| Crystal | Symmetry | Theory | Largest local magnetic moment (spin contribution) [Bohr magnetons] |
|---|---|---|---|
| Cu2 La1 O4 | I4$_1$/a | HSEsol | 0.469 |